{"formula": "o-HfO2:Zr (Pca2₁, 25% of cations) with the dopants filling successive neighbouring cation planes stacked along [100]", "case": "zero stress, Hf24Zr8O64 supercell, homogeneous switching via Pbcm with O atoms crossing the cation planes", "xc": "PBEsol", "remark": "the same calculation in r2SCAN+rVV10 missed its lab check; real films switch at far lower fields", "E_c,int from the path's maximum slope, forward direction [MV/cm]": 17.0, "E_c,int from the path's maximum slope, backward direction [MV/cm]": 17.0}
{"formula": "gas-phase ion-pair formation e⁻ + HfCl3(StBu) → HfCl3⁻ + StBu⁺ (rearranged) + e⁻", "xc": "PBE0-D3(BJ)//ωB97X-D3(BJ)", "remark": "not checked against measurements", "thermodynamic threshold energy at 0 K [eV]": 9.02}
{"formula": "first transition state in the aqueous cleavage of the Si-H bond of SiH(SiH3)2-H (a cluster model of silicon) by HF2⁻", "case": "no further explicit waters, etchant at 1 mol/L, associative path; at this point: Si-F forms", "xc": "ωB97M-V/SMD//B3LYP-D4", "Si–H(leaving group) Wiberg bond index": 0.90, "IAO charge on the central Si atom [e]": 0.48, "IAO atomic charge on the departing H atom [e]": -0.17, "Wiberg index for the partially formed Si-F bond": 0.31}
{"formula": "Hf(NMe2)4 adsorbed on fluorinated monoclinic HfO2(001), with 7.6 bridging F per nm²", "case": "molecular adsorbate, areal density 0.95 nm⁻²", "xc": "r²SCAN+rVV10", "remark": "one of several forms of this termination; the surface is metastable, as it has a lower form", "shortest Hf-F bond length between adsorbate and surface [Å]": 2.40, "shortest N-Hf bond length between adsorbate and surface [Å]": 2.25, "shortest Hf-O bond length between adsorbate and surface [Å]": 2.16, "maximum change in Hf–N bond length upon adsorption [Å]": 0.291, "maximum change in C–N bond length upon adsorption [Å]": 0.042, "maximum change in C–H bond length upon adsorption [Å]": -0.014}
{"formula": "TaCl5/Al(CH3)3/H2 thermal ALD of Al3Ta (dosed in that order) on Al-terminated Al3Ta(110)", "case": "doses: 10 Pa for 2 s then 100 Pa for 10 s then 100 Pa for 10 s, with 5 s purges", "xc": "a mean-field microkinetic model on r²SCAN+rVV10//rev-vdW-DF2 (worse than guessing on published processes)", "remark": "this model missed its lab check; saturation is unsure, as dense layers rebuild the surface; no growth of Al3Ta, with solid TaC favoured; that may be false, as this functional puts deposition too far uphill; not yet steady; a gap in growth may be false, as a full layer can jam in the model", "net Al atom uptake per ALD cycle at 200 °C [atoms/nm²]": 0.00, "net Ta atom uptake per ALD cycle at 200 °C [atoms/nm²]": 0.00}
{"formula": "C_i near the SiO2/4H-SiC interface, polar (0001) and (000-1) faces", "case": "2.4 Å into the 4H-SiC from interface 2, the C face, (000-1), of 4H-SiC against SiO2, bonded to 2 C at charge +2, bonded to 2 C + 2 Si at charge -2", "xc": "HSE06", "remark": "one site in one model; this method missed its lab check", "optical charge-transition level from charge 0 to -1, relative to the 4H-SiC VBM [eV]": 3.58, "relaxation energy after the vertical transition from charge 0 to -1 [eV]": 0.75, "optical charge-transition level from charge -1 to 0, relative to the 4H-SiC VBM [eV]": 2.01, "relaxation energy after the vertical transition from charge -1 to 0 [eV]": 0.81, "configuration coordinate displacement ΔQ for the 0/-1 transition [amu^½ Å]": 1.8}
{"formula": "a-InZnO (In:Zn = 1:5)", "case": "O atom (bonded to 2 In and 1 Zn; 3.70 Å from the defect) at interstitial H (charge +1; as a hydroxyl; nearest metals Zn at 2.4 Å, Zn at 2.4 Å, Zn at 2.6 Å, Zn at 2.7 Å and Zn at 2.7 Å)", "xc": "LAK on r²SCAN geometries", "remark": "such values missed their lab check; a learned potential made the glass", "¹⁷O quadrupole coupling constant (C_Q) [MHz]": -4.55}
{"formula": "beta-Si3N4", "case": "P_{Si}, charge-state-specific ground-state geometry", "xc": "HSE06", "remark": "not checked against measurements", "relaxation volume ΔV_rel of the -1 charge state, Fermi energy at the valence band edge [Å3]": 2.0, "defect relaxation volume in charge state -1 at E_F = E_CBM [Å3]": -0.2, "dE_f/dε_∥ ((001) biaxial strain, tension positive, charge state -1, E_F = E_VBM) [meV/%]": -160, "dE_f/dε for uniaxial stress ∥ [100] (ε > 0 in tension, q = -1, E_F = E_VBM, min. over orientations) [meV/%]": -73, "strain coefficient of the formation energy (tension positive) for uniaxial loading along [100] with free lateral relaxation, most positive over orientations, charge -1, Fermi level at E_V [meV/%]": 1}
{"formula": "gas-phase dissociative electron attachment e⁻ + Zn(NHMe)2 → Zn(NHMe)⁻ + NHMe", "xc": "PBE0-D3(BJ)//ωB97X-D3(BJ)", "remark": "not checked against measurements", "thermodynamic threshold energy at 0 K [eV]": 1.92}
{"formula": "HCl/wz-ZnO(10-10) adsorption system (3.0 molecules nm⁻², initially bare surface)", "case": "in-plane supercell area: 1.34 nm2", "xc": "r²SCAN+rVV10", "energy of the slab's highest occupied electronic state, with the vacuum level at zero [eV]": -6.66, "LUMO energy of the slab with respect to the vacuum level [eV]": -5.33}
{"formula": "gas-phase dissociative electron attachment e⁻ + Si(vinyl)4 → Si(vinyl)3 + C2H3⁻", "xc": "CCSD(T)//ωB97X-D3(BJ)", "remark": "not checked against measurements", "thermodynamic threshold energy at 0 K [eV]": 3.46}
{"formula": "reaction MoCp(NH)* → MoCpN* + H* on Mo/N-terminated β-Mo2N(001)", "xc": "harmonic transition-state theory on rev-vdW-DF2", "remark": "this method missed its lab check on barriers", "log10 of the forward rate constant in s⁻¹ at 200 °C": 2.1, "log10 of the forward rate constant in s⁻¹ at 300 °C": 4.1, "log10 of the forward rate constant in s⁻¹ at 400 °C": 5.5, "log10 of the reverse rate constant in s⁻¹ at 300 °C, per site at unit coverages": 5.5}
{"formula": "TaN", "sg": "P-62m, no. 189", "case": "V_N–F complex, fluorine with 5 Ta in its first coordination shell", "xc": "r2SCAN", "lowest of the three local vibrational mode energies of F (host atoms fixed) [meV]": 25, "intermediate ħω of the three localized F modes in a rigid host lattice [meV]": 28, "highest of the three localised-mode energies of fluorine (frozen host) [meV]": 50}
{"formula": "zinc-blende SiGe", "sg": "F-43m", "case": "Br migration by the interstitial mechanism, an ordered alloy, path: the lowest for long-range travel, charge -1", "xc": "PBEsol", "remark": "not checked against measurements", "migration energy barrier [eV]": 1.25}
{"formula": "CO2 on the (111) surface of rhodium", "xc": "detailed balance with unit sticking on r²SCAN+rVV10//rev-vdW-DF2", "remark": "the same calculation in rev-vdW-DF2 missed its lab check on binding energies; the slab's lower magnetic state isn't used", "log10(k_des/s⁻¹) at 200 °C": 11.3, "log10(k_des/s⁻¹) at 300 °C": 11.6, "log10(k_des/s⁻¹) at 400 °C": 11.8}
{"formula": "Ni2 cluster adsorbed on monolayer WSe2", "case": "lowest-energy geometry found, no chemical reaction with the support", "xc": "HSE06+D3(BJ)//r²SCAN+rVV10", "remark": "the same calculation in r2SCAN+rVV10 missed its lab check; an atom lies within the surface; the flat form isn't level", "−E_form per atom of the adsorbed cluster, relative to isolated adatoms (positive = stable) [eV]": -0.11, "dissociation energy for loss of one atom as an isolated adatom [eV]": -0.22, "mean adsorption energy per atom relative to free atoms (positive = exothermic) [eV]": 1.81}
{"formula": "Si–Si bond oxidation in Si(SiH3)2F-SiH3 (Si cluster model) by aqueous HO2⁻", "case": "3 additional explicit water molecules, 1 M etchant, stepwise oxidation", "xc": "PBE0-D3(BJ)/SMD//B3LYP-D4", "remark": "this method missed its lab check; the change with temperature is unreliable; rough, as its top isn't a saddle", "log10 k (Eyring, per bond, k in s⁻¹, 80 °C, 1 M etchant)": 7.0}
{"formula": "amorphous InGaZnO4 with 6.9 OH per nm²", "case": "O atom (in AlClHO; bonded to H and Al, and to Zn of the surface) of the adsorbed product of the step O-AlMeCl* + H2O → O-AlCl(OH)* + CH4 (earlier: AlMe2Cl monomer binds at O-H and loses Me as CH4), coverage 0.86 per nm²", "xc": "PBEsol ΔSCF on r²SCAN+rVV10 geometries", "remark": "its lab check passed, but had no case like this; one small patch, and a learned potential made the glass; the surface is metastable, as it has a lower form; the product may have lower forms", "O 1s BE (vs. E_vac of the adsorbate-free surface, one-point calibration to experiment) [eV]": 537.15, "binding energy offset of the oxygen 1s photoemission peak from the substrate's own peak [eV]": 2.51}
{"formula": "isolated neutral Y–Cd atom pair", "case": "lowest state found, E(AB) − E(A) − E(B)", "xc": "scalar-relativistic LDA", "remark": "not checked against measurements", "E_int at R = 0.7 Å [eV]": 931.3, "E_int at R = 0.8 Å [eV]": 557.1, "E_int at R = 0.9 Å [eV]": 337.5, "E_int at R = 1 Å [eV]": 211.2, "E_int at R = 1.1 Å [eV]": 136.4, "E_int at R = 1.2 Å [eV]": 90.19}
{"formula": "Si-N bond breaking by HF(aq) in SiCN modeled as a Si(CH3)2(NH2)-NHSiH3 cluster", "case": "3 added explicit waters, c(etchant) = 1 mol/L, along the associative path", "xc": "r²SCAN-D4/SMD//B3LYP-D4", "remark": "this method missed its lab check; in ωB97M-V/SMD it lies below a neighboring minimum, so is no barrier from that side", "ΔG of TS2 vs. separated reactants (H transfer, 25 °C) [kJ mol⁻¹]": 10.7}
{"formula": "Si(100)-(2×1):H with one H on each dimer atom", "case": "etch step (*Si)SiH3 + *Si-H → *Si-*Si + SiH4(g), where the two that stay were already bonded before the step (SiH4 leaving, with a neighbour's H; once the site has reacted with 2 H2), in-plane supercell area: 1.18 nm2", "xc": "transition-state theory on HSE06-D3(BJ)//r²SCAN+rVV10", "remark": "r2SCAN+rVV10 missed its lab check on barriers; a lower path may exist", "log10 of the rate coefficient for barrier crossing in s⁻¹ at 25 °C": -20.1, "log10 of the rate coefficient for barrier crossing in s⁻¹ at 250 °C": -5.7, "log10 of the rate coefficient for barrier crossing in s⁻¹ at 600 °C": 2.0}
{"formula": "clean alpha-phase Al2O3(0001) substrate after AsH3 adsorption", "case": "molecular adsorbate, areal density 0.73 nm⁻²", "xc": "rev-vdW-DF2//r²SCAN+rVV10", "remark": "not checked against measurements", "E_ad (negative values indicate attraction to the surface) [eV]": -0.69}
{"formula": "gas-phase dissociation Si(CH2tBu)(OMe)3 → Si(OMe)3 + CH2tBu", "xc": "ωB97M-V//ωB97X-D3(BJ)", "remark": "not checked against measurements", "BDE at 0 K [eV]": 4.13}
{"formula": "amorphous Ga2O3", "case": "O atom (bonded to 3 Ga; 3.10 Å from the defect) at an O vacancy holding two H (charge +2; as one H on metal and a hydroxyl; the missing O was bonded to 4 Ga; nearest metals Ga at 1.8 Å, Ga at 2.1 Å, Ga at 2.2 Å, Ga at 2.4 Å and Ga at 3.3 Å)", "xc": "HSE06 on r²SCAN geometries", "remark": "such values missed their lab check; a learned potential made the glass", "¹⁷O quadrupole coupling constant (C_Q) [MHz]": 5.85}